DFT results

Task: estimate the RPBE//r2SCAN+rVV10 result for an inhibitor layer of trimethylamine (bound by NMe3 → C3H8N* + ½ H2) on clean (100)-oriented TiN surface (1.78 nm² periodic slab model) (remark: r2SCAN+rVV10 missed its lab check on layers' densities and losses; its electronic state is in doubt; this layer may not form).
Answer: saturation coverage, until sites run out or further molecules gain over 0.5 eV less than the first 2.8 molecules per nm²